Simulation summary

With DFT-HSE06, we obtain for perovskite KCuF3 in I4/mcm a calculated min. direct gap of 4.47 eV.
With r²SCAN+rVV10, we obtain for BaGd2Se4 in Pnma an effective density of states in the valence band at 300 K of 2.4e+19 per cm³, a VB1–VB2 splitting in the spin channel of the VBM of 0.04 eV and a depth of the opposite-spin valence-band top below the VBM of 0.03 eV.